r2SCAN gives tetragonal NiIr₄In₅ (P4/mmm) a mean atomic volume of 16 Å3/atom.
r2SCAN predicts that monoclinic Mn₂Pt₈Zn (C2/m) has a mean atomic volume of 15 Å3/atom.
r2SCAN predicts that tetragonal CePdAl₃ (I4mm) has a mean atomic volume of 20 Å3/atom.
r2SCAN gives Ag2MgSiS4 (I-4) a mean atomic volume of 22 Å3/atom.